| Crystal | Space group | Case | Functional | Remark | Result |
|---|---|---|---|---|---|
| reaction Al(C2H5)2(Cp)* → Al(C2H5)2* + (Cp)* on Al-terminated θ-CuAl2(001) | - | - | r2SCAN+rVV10//rev-vdW-DF2 | the same calculation in rev-vdW-DF2 missed its lab check | transition-state energy relative to the adsorbed reactant 0.30 eV; transition-state energy relative to the gas-phase reactant -1.04 eV |
| aqueous [Ni(C$_{4}$H$_{3}$O$_{6}$)(H$_{2}$O)$_{3}$]⁻ ion | - | octahedral, triplet, ligand bound by 1 alcohol O and 2 carboxyl O, protonated at alcohol O; ligand, in any protonation state: L-tartrate | ωB97M-V/SMD//B3LYP-D4 with no outer waters | - | Wiberg bond order from Ni to the ligand's alcohol O 0.27; Ni–ligand Wiberg bond order (carboxyl O donor) 0.18; lowest Ni–H2O bond order (Wiberg) 0.13; highest WBI among the Ni–H2O bonds 0.14 |
| oxygen vacancy (V_O) in the vicinity of the SiO$_{2}$/Si(111) interface | - | 2.2 Å into a-SiO$_{2}$ from interface 2, 2 Si neighbors, E$_{F}$ = E$_{VBM}$(Si), O$_{2}$ molecule reference | DFT (r2SCAN) | one site in one model; probably a metastable form; not checked against measurements | formation energy of the defect with charge q = +2 6.43 eV; formation energy of the defect with charge q = +1 6.86 eV |
| tungsten | Im$\bar{3}$m | Si randomly substituted for W, 12.0 for every 100 atomic sites of the perfect crystal | DFT (PBEsol) | - | N(E$_{F}$) 0.45 states/(eV atom) |
| ZrO$_{2}$/SiO$_{2}$ (IL)/Si(001) | - | O atom (bonded to 1 Si at 1.59 Å and 1 Zr at 2.01 Å with an angle of 160°; 0.1 Å into the amorphous ZrO2 from the SiO2/ZrO2 interface nearest the channel's lower face) in a stack | hybrid DFT (HSE06) | one small model of the interface | net charge on O from ground-state IAO population analysis -0.88 e |
| a shorted capacitor of polar (Pca21) HfO2 (001) between Mo(110) electrodes | - | 6 cation planes thick, bcc Mo strained to fit the film, abrupt single-domain model, polarization counted from cubic fluorite | LDA on r2SCAN+rVV10 geometries | the same calculation in HSE06 missed its lab check; the film is so thin that its interfaces distort its middle | electron barrier height for polarization directed away from the interface 1.62 eV; electron barrier height for polarization directed toward the interface 1.81 eV; depth of the valence-band maximum below the electrode Fermi level (P away from the interface) 2.73 eV; hole barrier Φ$_{h}$ at the interface with positive bound polarization charge 2.54 eV |
| a C dangling bond (backed by three Si) near the interface of SiO2 on the polar faces of 4H-SiC (model 3) | - | 1.0 Å into the 4H-SiC from interface 2, the C face, (000-1), of 4H-SiC against SiO2 | hybrid DFT (HSE06) | one site in one model | net spin moment, q = +1 0.00 μ_B; nearest-neighbor distance of the C atom, to Si, charge state +1 1.854 Å; atomic charge of C in the intrinsic atomic orbital basis, charge state +1 -0.57 e |
| tantalum hemicarbide | P$\bar{3}$m1 | interstitial H (H$_\text{i}$) diffusion | r2SCAN+rVV10 on rescaled r2SCAN geometries | not checked against measurements | migration barrier for 3D diffusion without ZPE correction 2.87 eV; activation energy for three-dimensional migration including r2SCAN zero-point energy 2.90 eV |
| dissociative electron capture by gaseous SeHF to give SeF⁻ and atomic hydrogen | - | - | ωB97M-V//ωB97X-D3(BJ) | not checked against measurements | reaction threshold energy from thermochemistry at 0 K 0.82 eV |
| gas-phase SiH$_{2}$Cl$_{2}$ activation by IrCl(CO)$_{2}$ through oxidative addition to yield IrH(SiHCl$_{2}$)Cl(CO)$_{2}$ | - | - | ωB97X-D3(BJ) | - | interatomic distance of the former Si–H bond in the product 2.25 Å; product Mayer bond order for the broken silicon–hydrogen bond 0.19; Ir–Si internuclear separation for the product's new bond 2.29 Å; Mayer bond order of the new Ir-Si bond in the product 0.96; Ir–H internuclear separation for the product's new bond 1.58 Å; Mayer bond order of the new Ir-H bond in the product 0.75 |
| adsorbed SiH$_{3}$ on clean Pnma NiSi(010), with b the shortest cell edge | - | coverage 0.89 per nm², reacted: split into SiH2 (on Ni and Si) and H (on Si), 1 Si-H bond opened | vdW-DF2 | not checked against measurements; the thin slab distorts; the surface is metastable, as it has a lower form; other products may be lower | reactive adsorption energy relative to the gas-phase molecule (negative = exothermic) -2.49 eV |
| Ge–O scission by OH⁻(aq) in the Ge(OH)$_{3}$-OSi(OH)$_{3}$ cluster representing the oxide of SiGe | - | 3 additional explicit water molecules, 1 M etchant, associative mechanism | PBE0-D3(BJ)/SMD//B3LYP-D4 | this method missed its lab check | Gibbs free energy of the reactant complex relative to the separated reactants at 25 °C -30.6 kJ mol⁻¹; free energy of TS1 (Ge–O formation with H transfer) relative to the isolated reactants at 25 °C -11.4 kJ mol⁻¹; relative Gibbs energy of the intermediate adduct (25 °C, separated reactants taken as zero) -31.1 kJ mol⁻¹; Gibbs free energy of TS2 (Ge–O bond cleavage) relative to the separated reactants at 25 °C -4.5 kJ mol⁻¹; product-complex free energy at 25 °C, referenced to the free reactants -23.1 kJ mol⁻¹ |
| gas-phase reaction Ni(EtCp)2 → Ni(EtCp) + EtCp | - | - | r2SCAN-D4//PBE0-D3(BJ) | not checked against measurements | reaction enthalpy at 298 K 370.1 kJ mol⁻¹ |
| the aqueous cleavage of the Si-O bond of Si(OH)3-OH by NH3 | - | 3 further explicit waters, etchant at 1 mol/L, associative path | r2SCAN-D4/SMD//B3LYP-D4 | this method missed its lab check; the change with temperature is unreliable | common logarithm of the transition-state theory (TST) rate per bond per second in 1 molar etchant at 80 °C -2.9 |
| Al$_{3}$O$_{3}$N in non-crystalline form | - | reaction Al-N + H2O → Al-OH + H-N of one molecule with one Al-N bond, at a 1.78 Å scissile bond chosen as representative, where the attacked aluminum has 2 O and 2 N ligands and the leaving nitrogen binds 4 Al, its other bonds at 94°, 110° and 116° to this one | r2SCAN+rVV10 | a learned potential made the glass; other bonds change too | ZPE(pre-reaction complex) − ZPE(free molecule) − ZPE(empty glass) 0.13 eV |
| Al at the symmetric [1$\bar{2}$10] tilt grain boundary with (20$\bar{2}$1) boundary plane in hcp Ru | - | solute concentration at the boundary of 1 atom/0.72 nm² | DFT (r2SCAN) | not checked against measurements; the host has moments that may be an artifact | ΔE$_{seg}$,FS from substitutional bulk Ru, solute in as-cleaved position, negative if bound -1.16 eV |